Calculated properties

Crystal, Case, Functional, Remark, Jump length across the barrier [Å], Largest shift in position of a glass atom from before to after the hop [Å], "Barrier height of that single hop above the higher of its two minima, at coarser numerical settings [eV]", Energy barrier for that single jump from its lower-energy side at coarser settings [eV]
a-SiOCN containing 11 at.% H (Si40O40N18C10H14 cell), "one He atom, at the limiting constriction of one cell, ringed by 8 Si, 1 C, 2 N and 5 O atoms, centre 2.13 Å from the nearest atom of the unperturbed matrix, nearest contact He–H at 2.19 Å", r2SCAN+rVV10, the glass is a bond-switching model, 5.1, 0.0, 0.08, 0.08
amorphous SiO2, "one N2 molecule, at one cell's bottleneck, in a ring of 9 Si and 9 O atoms, centred 2.58 Å from the nearest atom of the undisturbed glass, closest contact N to O 2.75 Å", r2SCAN+rVV10, a learned potential made the glass, 4.9, 0.2, 0.01, 0.29
hydrogenated amorphous silicon nitride (SiN:H) with 20% H (modelled as Si44N62H26), "one Ne atom, at one cell's bottleneck, in a ring of 9 Si and 9 N atoms, centred 1.67 Å from the nearest atom of the undisturbed glass, closest contact Ne to H 2.04 Å", r2SCAN+rVV10, the glass is a bond-switching model, 4.5, 0.2, 0.36, 0.63
amorphous SiBCN with 8% H (modelled as Si28B24N54C8H10), "one Ne atom, at one cell's bottleneck, in a ring of 4 Si, 3 B and 7 N atoms, centred 1.85 Å from the nearest atom of the undisturbed glass, closest contact Ne to N 2.25 Å", r2SCAN+rVV10, the glass is a bond-switching model, 6.1, 0.3, 1.27, 1.37
PSG with a 1:8 P:Si atomic ratio (modeled as Si32P4O74), "one HF molecule, bottleneck of one cell, ring = 6 Si + 2 P + 8 O, d(bottleneck center–nearest atom) = 2.18 Å in the unperturbed host, guest–host d_min = 1.66 Å for H···O", r2SCAN+rVV10, the glass is a bond-switching model, 4.1, 0.2, 0.28, 0.45
amorphous Si2N2O, "one Ne atom, at one cell's bottleneck, in a ring of 6 Si, 5 N and 1 O atoms, centred 1.92 Å from the nearest atom of the undisturbed glass, closest contact Ne to O 2.19 Å", r2SCAN+rVV10, a learned potential made the glass, 6.4, 0.1, 0.90, 1.57
amorphous organosilicate dielectric (SiCOH) averaging 0.67 methyl groups per silicon atom (simulated as Si27C18O45H54), "one CH4 molecule, closest guest–host pair H···H at 2.03 Å, in one cell's bottleneck centred 1.69 Å from the nearest atom of the glass without the guest", r2SCAN+rVV10, the glass is a bond-switching model, 4.8, 1.8, 0.60, 0.75
borophosphosilicate glass (BPSG) with 3 B and 2 P atoms per 14 Si atoms (Si28B6P4O75 cell), "one NH3 molecule, bottleneck ring of one model cell (7 Si, 1 B, 1 P, 9 O), center-to-nearest-atom distance 2.09 Å in the undisturbed glass, minimum contact distance 2.24 Å (H···O)", r2SCAN+rVV10, the glass is a bond-switching model; a lower path may be missing, 4.1, 0.3, 0.32, 0.77
fluorosilicate glass (SiOF) with 7% F (modelled as Si36F8O68), "one He atom, at one cell's bottleneck, in a ring of 12 Si and 12 O atoms, centred 2.53 Å from the nearest atom of the undisturbed glass, closest contact He to O 2.60 Å", r2SCAN+rVV10, the glass is a bond-switching model, 5.1, 0.1, 0.04, 0.07
hybrid organosilica glass (SiCOH) with CH2 substituted for one in four bridging oxygens (simulation cell Si32C16O48H32), "one CH4 molecule, bottleneck site of one cell, centred 1.49 Å from the nearest atom of the original gas-free glass, encircled by 8 Si, 2 C and 6 O ring atoms, nearest contact hydrogen to hydrogen at 2.07 Å", r2SCAN+rVV10, the glass is a bond-switching model, 5.1, 1.6, 0.46, 0.99
glassy Si4O5N2, "one Xe atom, bottleneck of one cell, ring = 6 Si + 1 N + 5 O, d(bottleneck center–nearest atom) = 1.95 Å in the unperturbed host, guest–host d_min = 2.69 Å for Xe···O", r2SCAN+rVV10, a learned potential made the glass, 7.6, 0.4, 3.66, 4.76
non-crystalline SiO2 with 1 mol of OH per 6 mol of Si (simulation cell Si36O75H6), "one Ne atom, at the bottleneck found in one amorphous cell, encircled by 7 Si and 7 O atoms, centered 2.01 Å from the closest unperturbed network atom, Ne and H making the closest contact at 2.16 Å", r2SCAN+rVV10, the glass is a bond-switching model, 6.0, 0.2, 0.58, 0.60